crystal, symmetry, case, functional, result
MgGa2Se2S2, R-3m, "start: r²SCAN, carriers: electrons", "G0W0@r2SCAN, with spin-orbit coupling where it matters, averaged at 300 K, over all directions", mean G₀W₀ electron effective mass 0.18 mₑ
Ba3In2N4, Pnna, -, HSE, calculated minimum direct band gap 2.15 eV; calculated band gap including spin-orbit coupling 2.07 eV; ρ_calc 6.31 g/cm^3; energy relative to competing phases 239 meV atom⁻¹